DFT results

rev-vdW-DF2 gives a N-on-C substitution in PtK₂C₂ [P3̄m1] (1 in 12) (remark: doubtful: it includes the strain energy of another functional's geometry) a substitution energy of -0.89 eV.

DFT (PBEsol) gives Ag substituting for In in In [Im-3m] (1 in 32) (remark: doubtful) a substitution energy of -0.01 eV.

DFT (PBE) predicts that a Ti-on-Hf substitution in NbTaHfC₃ [P3̄m1] (1 in 6) has a substitution energy of 0.37 eV.

SevenNet-l3i5 (machine-learned potential) predicts that a N-on-O substitution (site 3 of 3) in ordered Mg₀.₆Zn₀.₄O [R3̄m] (1 in 20) has a substitution energy of 4.31 eV.

PET-OMat-S (machine-learned potential) predicts that a Zn-on-In substitution in ordered Sc₀.₆In₀.₄N [C2/m] (1 in 6) has a substitution energy of 0.49 eV.

DFT (r2SCAN) gives a Ga-on-Ge substitution in Sn₂GeSiO₈ [Cmmm] (1 in 4) a substitution energy of 0.98 eV.

PET-OMAD-S (machine-learned potential) predicts that a Ga-on-Sn substitution in SnNbS₂ [P6₃/mmc] (1 in 8) has a substitution energy of 0.26 eV.

PET-MAD-S 1.6 (machine-learned potential) gives a Cl-on-Se substitution in MoWSeTe₃ [P3m1] (1 in 4) (remark: doubtful: it includes the strain energy of another functional's geometry) a substitution energy of 0.44 eV.

DFT (PBEsol) gives a Zn-on-As substitution (next to 3 As, 2 Hf and 3 Mo) in MoHfAs₄ [Cm] (1 in 24) a substitution energy of 1.14 eV.

optB88-vdW gives a vanadium-on-W substitution in MoWS₂Te₂ [P3m1] (1 in 4) (remark: doubtful: it includes the strain energy of another functional's geometry) a substitution energy of -0.61 eV.

AM05 gives Sc substituting for La in LaYAl2O6 [Imm2] (1 in 4) (remark: doubtful: it includes the strain energy of another functional's geometry) a substitution energy of 1.18 eV.

PET-OMat-S (machine-learned potential) predicts that V substituting for Mn in PtMn [P4/mmm] (1 in 16) has a substitution energy of -0.27 eV.

DFT (PBE) gives a Se-on-P substitution (site 3 of 3) in a sheet of SiP (1 in 18) (remark: doubtful) a substitution energy of 0.92 eV.

DFT (LDA) predicts that a N-on-O substitution in Ge₂CO₂ [I4̄m2] (under -0.5% of biaxial strain in the (001) plane (on the ordered crystal's own axes), 1 in 10) (remark: doubtful: it includes the strain energy of another functional's geometry) has a substitution energy of 4.03 eV.

SevenNet-0+D3(BJ) (machine-learned potential) gives a F-on-O substitution (next to 2 Ta) in NbTaO₅ [Pm] (1 in 20) a substitution energy of -0.64 eV.

DFT (LDA) predicts that a Sb-on-S substitution (site 1 of 6) in HgCd₅S₆ [P3m1] (1 in 18) (remark: doubtful: it includes the strain energy of another functional's geometry) has a substitution energy of 2.69 eV.

DFT (PBEsol) predicts that a Mg-on-Li substitution in LiNa₂SbO₄ [P6̄m2] (under -1% of biaxial strain in the (0001) plane (on the ordered crystal's own axes), 1 in 4) has a substitution energy of -2.13 eV.

DFT (PBE) predicts that a Mg-on-Ga substitution (site 1 of 4) in ordered In₀.₂Ga₀.₈As [R3m] (1 in 16) (remark: doubtful: it includes the strain energy of another functional's geometry) has a substitution energy of 0.34 eV.

DFT (r2SCAN) predicts that a Nb-on-Ti substitution in rutile (TiO₂) (1 in 8) (remark: doubtful: it includes the strain energy of another functional's geometry) has a substitution energy of 2.05 eV.

PET-OMAD-S (machine-learned potential) predicts that Ga substituting for Sn in SnSiGe2 [P3m1] (1 in 9) has a substitution energy of -0.13 eV.

DFT (PBEsol) gives a Ta-on-Ti substitution (site 3 of 3) in Ti₃HfBe₄Si₄ [P2/m] (1 in 6) a substitution energy of 0.57 eV.

DFT (PBE) predicts that a Cl-on-Se substitution in LaNaOSe [R3m] (1 in 13) has a substitution energy of 0.17 eV.

MACE-MPA-0 (machine-learned potential) predicts that an O-on-N substitution (site 4 of 4) in TiHf₂N₃ [P2/m] (1 in 12) has a substitution energy of -1.63 eV.

PET-OMat-S (machine-learned potential) gives V substituting for Hf in HfTe2 [P-3m1] (1 in 9) (remark: doubtful: it includes the strain energy of another functional's geometry) a substitution energy of 1.72 eV.

PET-OMat-S (machine-learned potential) gives Hf substituting for Y in YCuZnP2 [P3m1] (1 in 6) a substitution energy of 1.41 eV.

rVV10 predicts that As substituting for Te (site 3 of 3) in Mo2STe3 [P3m1] (1 in 12) has a substitution energy of 0.24 eV.

vdW-DF-C09 gives P substituting for Se (site 3 of 6) in HfSn3S2Se6 [P3m1] (1 in 18) (remark: doubtful: it includes the strain energy of another functional's geometry) a substitution energy of 1.94 eV.

PET-OMAD-S (machine-learned potential) gives P substituting for Se in BiSbSeTe2 [R3m] (1 in 7) (remark: doubtful: it includes the strain energy of another functional's geometry) a substitution energy of 1.15 eV.

DFT (PBEsol) predicts that an Ag-on-Si substitution in SiO₂ [I4₁/amd] (1 in 10) (remark: doubtful) has a substitution energy of 10.85 eV.

DFT (r2SCAN) predicts that an In-on-Ta substitution in W₂CTa [R3̄m] (1 in 7) has a substitution energy of 0.38 eV.

rev-vdW-DF2 gives a Nb-on-Ta substitution in TaHfSe₄ [P3̄m1] (1 in 4) a substitution energy of -0.18 eV.

DFT (PBEsol) gives Ga substituting for Si in fluorite-type CoSi2 [Fm-3m] (1 in 16) a substitution energy of 0.83 eV.